First-principles data

formula & space group & case & theory & remark & result \\
\hline
(101) surface of α-cristobalite SiO$_{2}$ with 4.9 Q³ silanols/nm² & - & band of the bend of CH bonded to two C and Ir (the 4th highest in wavenumber of 5 such; 2 modes per cell) at the reacting site after the step O-H* + Ir(MeCp)(chd) → O-Ir(chd)* + MeCpH (chd = 1,3-cyclohexadiene), 1.6 nm² surface cell & rev-vdW-DF2 & such values missed their lab check in r2SCAN+rVV10; the product may have lower forms & harmonic vibrational frequency (intensity-weighted average) 867 cm^-1 \\
am-InGaZnO$_{4}$ & - & In atom (bonded to 6 O; to 5 O without the defect; 3.81 Å from the defect) at an O vacancy holding one H (charge -1; as H on metal; the missing O was bonded to 1 In, 1 Ga and 1 Zn; nearest metals Zn at 1.7 Å, In at 1.9 Å, Ga at 2.3 Å, Ga at 2.6 Å and Ga at 3.1 Å) & r²SCAN & such values missed their lab check, which had only other elements; a learned potential made the glass; it may ionize in a larger cell; metals trap two of the electrons, and in HSE06 such forms are almost never as stable as charge +1 & QCC C_Q for In-115 205 MHz; asymmetry η$_{Q}$ of the quadrupole coupling tensor 0.42 \\
alpha-As$_{2}$Se$_{3}$ & - & substitutional Pt on the As site (Pt$_\text{As}$), occupying the 4e lattice site, which has 3 selenium nearest neighbours at 2.42 Å on average, with atoms exchanged with the pure elemental phases & HSE & a hybrid suits this metal reservoir poorly; not checked against measurements & energy of formation for net charge -3 with the electron chemical potential at the VBM 5.29 eV \\
α-Al$_{2}$O$_{3}$ & - & pair made of substitutional N on the O site and substitutional Ge on the Al site (N$_\text{O}$–Ge$_\text{Al}$), charge-state-specific ground-state geometry & HSE & the supercell may bias an open shell's anisotropy; not checked against measurements & CTL (+1/0) referenced to the valence band edge, cell volume changed hydrostatically by -1.5% 1.953 eV; CTL (+1/0) referenced to the valence band edge, cell volume changed hydrostatically by +1.5% 1.979 eV; (+1/0) charge transition level above the VBM at -2% biaxial strain in the (001) plane 1.888 eV; (+1/0) charge transition level above the VBM at +2% biaxial strain in the (001) plane 1.850 eV; CTL (+1/0) from the valence band edge at -1% strain, [100] uniaxial loading, most favourable orientation 1.951 eV; CTL (+1/0) from the valence band edge at +1% strain, [100] uniaxial loading, most favourable orientation 1.954 eV \\
As vacancy near the interface of Al$_{2}$O$_{3}$ on As-terminated In$_{0.5}$Ga$_{0.5}$As(001) & - & interface 1, upper (001) surface of In$_{0.5}$Ga$_{0.5}$As, As-terminated, adjoining Al$_{2}$O$_{3}$: site 3.8 Å within In$_{0.5}$Ga$_{0.5}$As, bonded to 2 Ga + 2 In & HSE & one site in one model & total spin moment in charge state +2 1 μ_B; shortest Ga-Ga distance across the vacancy in charge state +2 4.69 angstrom; max. Hirshfeld spin per atom (Ga, q = +2) 0.44 μ_B \\
monoclinic ZrO$_{2}$ & P2$_{1}$/c & substitutional Cr on the Zr site (Cr$_\text{Zr}$), charge 0, spin 1, about C1 symmetry, nucleus: Zr with 7 O at 2.04 to 2.28 Å, 3.1 Å from the atom with the most spin & PBEsol on HSE06 geometries & hardly checked against measurements for such a metal; the isotropic part lacks core polarization & ⁹¹Zr anisotropic hyperfine coupling constant b (A∥ = a + 2b) -1.02 MHz \\
amorphous In-Ga oxide (In:Ga = 3:1) & - & In atom (bonded to 6 O; 3.85 Å from the defect) at an O vacancy with one H 2.3 Å away (charge -1; as H on metal; the missing O was bonded to 4 In; the metals nearest to the vacant site are Ga at 1.6 Å, In at 2.2 Å, In at 2.3 Å, In at 2.6 Å and In at 3.7 Å) & r²SCAN & not checked against measurements; a learned potential made the glass; it may ionize in a larger cell; metals trap two of the electrons, and in HSE06 such forms are almost never as stable as charge +1; without the cell's charged background, about 0.2 eV higher per unit of positive charge; with the core hole its sign may differ & initial-state contribution to the In 1s binding energy shift from the average over In atoms in the defect-free film 0.18 eV; In 1s BE shift (initial state only, same atom, defective minus pristine) 0.08 eV \\
amorphous InGaZnO_x (In/Ga/Zn molar ratio 1/4/1) & - & O atom (of a hydroxyl; neighbours Ga at 2.08 Å (which has 5 O), In at 2.18 Å (5 O), In at 2.38 Å (6 O); H at 0.989 Å; 0.99 Å from the defect) at interstitial H (charge +1; as a hydroxyl; nearest metals Ga at 2.4 Å, Zn at 2.5 Å, In at 2.6 Å, In at 2.8 Å and Zn at 3.4 Å) & LAK with a full core hole on r2SCAN geometries & such values missed their lab check; a learned potential made the glass & E$_{onset}$(with defect) − E$_{onset}$(without defect) for the same atom's O K-edge absorption 2.23 eV; shift of the intensity-weighted mean energy of the O K-edge absorption vs. the same atom with the defect absent 0.83 eV \\
p(2×2)-reconstructed Ge(100) slab (initially adsorbate-free, tilted dimers) with HF added at an areal density of 4.7 nm⁻² & - & recoil ejection of F from the surface, outermost F coordinated to 1 Ge of the surface, one run after a 5.554 eV kick straight out along the normal, lateral cell area 1.28 nm², 0 K & r2SCAN molecular dynamics & - & net potential-energy increase ΔE$_{p}$ after 7.55 fs 1.48 eV; net potential-energy increase ΔE$_{p}$ after 16.39 fs 2.89 eV; net potential-energy increase ΔE$_{p}$ after 26.89 fs 3.73 eV; net potential-energy increase ΔE$_{p}$ after 40.39 fs 4.21 eV; net potential-energy increase ΔE$_{p}$ after 55.39 fs 4.46 eV \\
reaction Ir(MeCp)(chd)* + O* → Ir(MeCp)* + cyclo[CH(O)CHCH2CH2CHCH]* on Ir(111) precovered with 5.0 O per nm² & - & 1.61 nm² cell, chd: 1,3-cyclohexadiene & harmonic transition-state theory on rev-vdW-DF2 & this method missed its lab check on clean surfaces' barriers; the path may rise further; only an estimate, as no saddle converged; may be too fast, as any rise to the separated fragments isn't counted & log10 of the forward rate coefficient in s⁻¹ per surface site at 200 °C, for unit coverages of the reactants 3.1; log10 of the forward rate coefficient in s⁻¹ per surface site at 300 °C, for unit coverages of the reactants 4.8; log10 of the forward rate coefficient in s⁻¹ per surface site at 400 °C, for unit coverages of the reactants 6.1 \\
Sb at the Σ19 (116)[1-10] symmetric tilt grain boundary in bcc Mo & - & substituting on the most compressed Mo site, one solute atom per 0.61 nm² & r²SCAN & this method missed its lab check & energy change on moving the solute from a substitutional site in bulk Mo to the segregation site -0.70 eV \\
reaction Ru(cymene)(tmm)* + O* → Ru(cyclo[C(CH(CH3)2)CHCHC(CH2)CHCH])(tmm)* + OH* on Ru(0001) precovered with 5.0 O per nm² & - & 1.59 nm² cell, cymene: p-cymene, tmm: trimethylenemethane & harmonic transition-state theory on optB88-vdW//rev-vdW-DF2 & the same calculation in rev-vdW-DF2 missed its lab check on clean surfaces' barriers; may be too fast, as any rise to the separated fragments isn't counted & log10 of the forward rate coefficient in s⁻¹ per surface site at 200 °C, for unit coverages of the reactants 0.3; log10 of the forward rate coefficient in s⁻¹ per surface site at 300 °C, for unit coverages of the reactants 2.5; log10 of the forward rate coefficient in s⁻¹ per surface site at 400 °C, for unit coverages of the reactants 4.1 \\